Ge(GeH₃)₃-GeH₃/H2O etch reaction (germanium cluster model, Ge-Ge bond breaking, H₃PO₄-assisted, aqueous), adduct-free direct pathway, 1 M etchant, 3 added explicit waters by r2SCAN-D4/SMD//B3LYP-D4 (remark: this method missed its lab check; in ωB97M-V/SMD it lies below a neighboring minimum, so is no barrier from that side) => ΔG(separated reactants → TS2) at 25 °C (H transfer) 150.6 kJ mol⁻¹
Al2O3 on 4H-SiC(0001), Al atom (bonded to 5 O at 1.86 to 2.02 Å; 2.9 Å from the defect's centre; 4.3 Å into the amorphous Al2O3 from the interface at the C face (000-1) of 4H-SiC) at an O vacancy (charge +2; 5.3 Å into the amorphous Al2O3 from the interface at the C face (000-1) of 4H-SiC) in a stack by PBEsol ΔSCF on HSE06 geometries (remark: atoms' shifts narrowly missed their lab check; one small model of the interface; includes a wider rearrangement of the stack; the frozen core made Al's shifts 12% off in test molecules) => Al 2p XPS peak shift toward higher binding energy from the average position inside the amorphous Al₂O₃ before the defect is introduced 1.78 eV, initial-state part of ΔEB(Al 2p) w.r.t. the mean EB of interior sites in amorphous Al₂O₃ with the defect absent 1.96 eV, ΔBE(Al 2p), final-state component, w.r.t. avg. BE inside defect-free a-Al₂O₃ -0.18 eV
the reaction Hf(NH)F2* → Hf(HF)NF* on Hf/N-terminated HfN(100) by optB88-vdW//rev-vdW-DF2 (remark: this method puts whole depositions too far uphill) => reaction energy with each species adsorbed separately 2.65 eV
baddeleyite-type hafnium oxide, nitrogen incorporated on the oxygen sublattice next to scandium incorporated on the hafnium sublattice, charge -1, spin 1/2, on the O site with 4 Hf at a mean 2.20 Å, about C1 symmetry, nucleus: O with 3 Hf at 2.11 to 2.23 Å and 1 Sc at 2.22 Å, 2.75 Å from the atom with the most spin by hybrid DFT (HSE06) (remark: this charge is never the stable one) => Np↑ − Np↓ in the atom's PAW sphere 0.022 electrons
V_O near the SiO₂/Si₀.₅Ge₀.₅(001) interface, Si₀.₅Ge₀.₅ strained to Si, 0.9 Å into the Si0.5Ge0.5 from interface 1, total charge 0, reaction: among the atoms of Si-Si + NH3, a step that breaks N-H and forms Si-H by HISS (remark: one path at one site in one model; a more direct path may be much lower; not checked against measurements) => ETS − E(site⁰) − E(NH₃, gas) 0.22 eV
Cl-passivated Ge(111) slab, one Cl per top Ge atom, with 9.6 Cl per square nanometre adsorbed on it, reaction Cl(g) → Cl(surface), lateral cell area of 1.25 nm² by RPBE//r2SCAN+rVV10 (remark: r2SCAN+rVV10 missed its lab check on metals; a rebuilt layer, which a real surface needn't reach) => mean energy of reaction for building up this coverage from zero -2.24 eV
wurtzite CdSe (P6₃mc) in which In replaces 6.25% of the Cd atoms, a dopant density of 1.1×10²¹ cm⁻³, ordered neutral dopants, r2SCAN+rVV10 lattice parameters of the pristine host, spin-orbit coupling neglected by DFT (r2SCAN) (remark: the same calculation in HSE06 missed its lab check; the Fermi level is uncertain) => EF − EV 2.335 eV, absorption-edge blueshift 1.272 eV
In/1T-HfS₂ monolayer (single adatom) by transition-state theory on PBEsol with r2SCAN+rVV10's prefactor (remark: the same calculation in r2SCAN+rVV10 missed its lab check on barriers; only a scale, as the barrier is under 3 kT) => hop frequency per pathway in the easiest direction at 250 °C 6.4e+10 s⁻¹, hop frequency per pathway in the easiest direction at 400 °C 1.2e+11 s⁻¹
polar orthorhombic (Pca21) ZrO2 with Be on 3.12% of the cation sites and compensating vacancies on 1.56% of the O sites, (001) film at 0% biaxial strain, one quasi-random Zr31BeO63 cell, uniform polarization reversal through the tetragonal structure by HSE06 on r2SCAN+rVV10 geometries => calculated band gap (at the transition state) 5.58 eV
a-InGaZnO (In:Ga:Zn = 1:2:1), Ga atom (neighbours O at 1.92, 1.93, 1.98 and 2.06 Å; H at 1.66 Å; nearest metal Zn at 2.88 Å; 1.66 Å from the defect) at an O vacancy holding one H (charge +1; as H on metal; the missing O was bonded to 1 In, 1 Ga and 1 Zn; nearest metals Zn at 2.0 Å, Ga at 2.0 Å, In at 2.9 Å, Ga at 3.1 Å and Ga at 3.2 Å) by LAK ΔSCF on r2SCAN geometries (remark: not checked against measurements; a learned potential made the glass; without the cell's charged background, about 0.2 eV higher per unit of positive charge) => ΔBE(Ga 2p) relative to the Ga mean in the defect-free film 0.43 eV
ZrCp(NMe2)3 adsorbed on bare TiN(111), ending in Ti, molecular adsorption, coverage 0.68 nm⁻² by r2SCAN+rVV10 (remark: the slab's magnetism is unchecked; the slab's magnetism is probably much exaggerated; at best metastable, as a reacted form is lower in r2SCAN+rVV10) => Bader net charge on the adsorbed molecule or its fragments -1.43 e, change in surface work function due to the adsorbate -1.34 eV, modulus of the adsorbate's Hirshfeld-projected spin magnetic moment 0.77 μ_B
RuH₂(PF₃)₄(ads) → RuH(PF₃)₄(ads) + H(ads) on RuAl(110) with mixed Al/Ru termination by rev-vdW-DF2 (remark: this method missed its lab check; a pose with a barely broken bond is lower; an earlier saddle may be higher; further bonds break past the saddle; the top lies below the separated reactants or products) => ETS − EIS, with the adsorbed reactant as initial state -0.03 eV
TaAl₃ (tantalum trialuminide) (I4/mmm, tetragonal), D022 lattice held at a constant hydrostatic tension of 2 GPa and strained in tension along [100], other stresses relaxed, stress and strain counted from the hydrostatically loaded state by DFT (r2SCAN) (remark: past the first instability in r2SCAN) => enthalpy per atom at 13.8% tensile strain relative to zero strain 170.7 meV/atom, enthalpy per atom at 15% tensile strain relative to zero strain 197.1 meV/atom, enthalpy per atom at 15.6% tensile strain relative to zero strain 210.0 meV/atom, enthalpy per atom at 16.2% tensile strain relative to zero strain 222.3 meV/atom, enthalpy per atom at 17.5% tensile strain relative to zero strain 210.9 meV/atom
wurtzite GaN (P63mc), Be on Ga's site next to a vacancy of Ga, charge -2, spin 1, about C1 symmetry, nucleus: Ga with 4 N at 1.92 to 1.96 Å, 5.23 Å from the atom with the most spin by hybrid DFT (HSE06) => nuclear quadrupole coupling constant (NQCC) of gallium-69 12.7 MHz, nuclear quadrupole coupling asymmetry η 0.22, N↑ − N↓ in the atom's Voronoi cell -0.005 electrons, s-projected spin magnetization within the atom's PAW sphere -0.006 electrons, Np↑ − Np↓ in the atom's PAW sphere -0.011 electrons, d-projected spin magnetization within the atom's PAW sphere 0.009 electrons
N vacancy near the interface of a Si₃N₄ layer on the polar faces of Al₀.₂₅Ga₀.₇₅N, 3.4 Å into the amorphous Si3N4 from interface 1, the metal face, (0001), of Al0.25Ga0.75N against Si3N4, total charge +1, reaction: the N vacancy + H2 → 2 H on its cations by HISS (remark: one path at one site in one model; not checked against measurements) => activation energy of the forward reaction 0.80 eV, reverse reaction barrier 1.87 eV, energy of reaction (final minus initial state) -1.08 eV
WS₂ 6-layer with stacking sequence AbA/BcB/CaC/BcB/AbA/BcB, stacking written from the bottom layer up, anion sites capitalized by rev-vdW-DF2 with spin-orbit coupling (remark: not checked against measurements) => E_VBM(Γ) − E_vac (top side) -5.324 eV, layer-resolved VBM weight (layer 1, numbered bottom to top) 3 %, layer-resolved VBM weight (layer 2, numbered bottom to top) 21 %, layer-resolved VBM weight (layer 3, numbered bottom to top) 40 %, layer-resolved VBM weight (layer 4, numbered bottom to top) 26 %, layer-resolved VBM weight (layer 5, numbered bottom to top) 8 %
Si₄₀C₄₄H₆₀ model of a-SiC:H at 42 at% H, reaction Si-C + HCl → Si-Cl + H-C of one molecule with one Si-C bond, for one 1.9 Å bond chosen for a low-energy transition state, attacked Si bonded to 4 C, leaving C bonded to 4 Si at 84°, 104° and 136° to that bond by r2SCAN+rVV10 (remark: the glass is a bond-switching model) => ZPE(pre-reaction complex) − ZPE(free molecule) − ZPE(empty glass) 0.05 eV, ZPE correction to the reaction energy (from the gas-phase molecule and pristine glass) 0.16 eV
NH₃-assisted Si(OH)₃-NHSi(OH)₃ + H2O reaction (aqueous Si–N cleavage, silicon nitride cluster model), 3 added explicit waters, c(etchant) = 1 mol/L, along the associative path by ωB97M-V/C-PCM//B3LYP-D4 (remark: this method missed its lab check; the change with temperature is unreliable; ωB97M-V's Si-N barriers are far below those from measured etch rates) => log10 of the pseudo-first-order Eyring rate constant per bond in s⁻¹ at 80 °C and 1 mol/L etchant 0.9
the reaction 2 Ni(EtCp)2(g) + 9/2 [AlH(CH3)2]2(g) → Ni2Al3(s) + 6 Al(CH3)3(g) + 4 cyclo[C(CHCH3)CHCHCHCH](g) + 13/2 H2(g) by RPBE//rev-vdW-DF2 (remark: this method missed its lab check, putting depositions too far uphill) => electronic energy change of the reaction, ΔE 1.55 eV, free energy change of the reaction at 200 °C, 1 bar of each gas -6.11 eV, free energy change of the reaction at 300 °C, 1 bar of each gas -7.51 eV, free energy change of the reaction at 400 °C, 1 bar of each gas -8.91 eV
OH-terminated amorphous InGaZnO₄ (6.9 OH nm⁻²), band of the bend of OH bonded to In and Zn (the lower in wavenumber of 2 such; one mode per cell) at the reacting site before the step O-H* + O-SiH2(NEt2)* → (O)2SiH2* + HNEt2 (earlier: SiH2(NEt2)2 binds at O-H and loses NEt2 as HNEt2), lateral cell size 1.2 nm² by rev-vdW-DF2 (remark: not checked against measurements; one small patch, and a learned potential made the glass; less sure, as it couples to atoms that were held) => integrated IR absorption intensity per cell, polarised along the surface normal 11 km/mol
gaseous TiCp(OH)3, name: (cyclopentadienyl)trihydroxotitanium by binary-encounter-Bethe (BEB) theory on G0W0 levels//ωB97X-D3(BJ) (remark: not checked against measurements) => maximum total electron-impact ionization cross section 21.8 Å², electron ionization (EI) cross-section peak energy 80 eV
chlorine substituting for cobalt at the Σ3 (112)[11̄0] symmetric tilt grain boundary in fluorite CoSi₂, replacing the most tightly squeezed cobalt atom, one solute atom for every 1.04 nm² by DFT (r2SCAN) (remark: not checked against measurements) => solute binding energy relative to a substitutional site in bulk CoSi₂, negative if bound 0.70 eV
wurtzite ZnO (P63mc), Ag on Zn's site next to Ga on Zn's site, charge 0, atom: Ag with 4 O at 2.24 to 2.37 Å, part of the defect by r2SCAN ΔSCF (remark: such values missed their lab check, which had only other elements) => Ag 3d core-level shift with respect to Ag_Zn in the -1 charge state 0.50 eV, Ag 3d BE shift due to initial-state effects, relative to the Ag-on-Zn defect at q = -1 0.50 eV, final-state relaxation contribution to the Ag 3d BE shift (reference: Ag on the Zn sublattice at charge -1) 0.00 eV
a free-standing (001) film of 6 cation layers cut from monoclinic (P21/c) Hf0.5Zr0.5O2, Hf and Zr in alternate planes, 2×1 cell, bare, doped with 2 Sc for Hf and 1 O vacancy per 53 Å² cell, dopants in the middle layers by LDA on r2SCAN+rVV10 geometries (remark: not checked against measurements; its sign can depend on which middle layer the dopants took) => doping-induced shift in the vacuum-level offset (high-E_vac side minus low-E_vac side, as assigned before doping) -0.29 eV